{"formula": "a-SiO₂ with a surface OH coverage of 4.1 per nm²", "case": "reaction O-H* + SiMe3(NEt2) → O-SiMe3* + HNEt2 (SiMe3(NEt2) = (diethylamino)trimethylsilane), 1.45 nm² cell", "xc": "r2SCAN+rVV10", "remark": "one patch of a glass that a learned potential made; the reference surface relaxed to a lower form; the slab has a lower form", "length of the new Si-O bond in the product [Å]": 1.69}